Computed values

compound, symmetry, system, measured, functional, formation enthalpy [eV per atom]
calcite-type CrBO3, -, -, -, r2SCAN+U, -2.55
Nb6HgBi, Cmcm, -, -, DFT-r2SCAN, 0.03
Mg2Os3Si, P63/mmc, -, -, DFT-r2SCAN, -0.05
Sc5HfTaN8, Immm, -, -, DFT-r2SCAN, -1.93
Sc2Zr2Mn3Ni3Ru2, P-6m2, -, -, DFT-r2SCAN, -0.37
palmierite-type Ba3Nb2O8, R-3m, -, -, r2SCAN+rVV10, -3.21
Cs8Mo3O12(AsO4), P1, -, -, r2SCAN+U, -2.07
PbGaF5, P212121, -, -, DFT-r2SCAN, -2.78
Zr3Ir3SiP2, Pnma, -, -, DFT-r2SCAN, -1.25
Pt3Cu2Au3B, P-62m, -, -, DFT-r2SCAN, -0.10
Pt2PbSn, P-6m2, -, -, DFT-PBEsol, -0.38
Fe5Al3B2, P4/mbm, -, -, DFT-r2SCAN, -0.16
RaPd5, Pnma, -, -, DFT-r2SCAN, -0.24
BiVO4, P21/m, -, -, DFT-r2SCAN, -2.10
Ti4Au6N3, R-3m, -, -, DFT-r2SCAN, -0.99
InS, Pnnm, -, formation enthalpy -138.1 kJ/mol (298.15 K), DFT-HSE06, -0.62
Li4Zn3S5, I-4m2, -, -, DFT-r2SCAN, -1.23
Ca15Ge7Si2O32, P1, -, -, DFT-r2SCAN, -2.83
NaNbN2, P2/c, -, -, DFT-r2SCAN, -1.00
HfAu2, I4/mmm, treated as non-magnetic, -, DFT-r2SCAN, -0.59
CsBaTi5NbSb8, Fmm2, -, -, r2SCAN+rVV10, -0.66
SiC, P6_3mc, -, "SiC (cubic, F-43m): formation enthalpy -66.9 kJ/mol (298 K)", DFT-HSE06, -0.27
Y7GeW8O32, P1, -, -, r2SCAN+U, -2.78
Ni3CoO4, Cmmm, -, -, r2SCAN+U, -1.23
MnNi2Ga3, P-3m1, -, -, DFT-r2SCAN, -0.27
Mn4NiTe2, I4/mcm, -, -, DFT-r2SCAN, -0.28
Ni2RhGe3, Cmmm, -, -, DFT-r2SCAN, -0.24
CaNiVO5, P-1, -, -, r2SCAN+U, -2.26
Y2GeO4, C2/m, -, -, DFT-PBEsol, -2.94
CuHgZnBeAlTe5, C2, -, -, r2SCAN+rVV10, -0.38
V2WSi, P4_2/mmc, -, -, DFT-r2SCAN, -0.42
ordered Mg0.25Cd0.25Zn0.5Te0.5Se0.5, P2_12_12, -, -, DFT-r2SCAN, -0.80